Simulation summary

rev-vdW-DF2//r2SCAN+rVV10 gives the reaction Si-H* + MoOCl4 → Si-(MoOCl4·H)* on α-cristobalite SiO2(101) slab with 4.9 Si-H terminations per nm² of surface (1.63 nm² cell) (remark: not checked against measurements) a ΔE_rxn (separated reactants → adsorbed products) of -0.37 eV.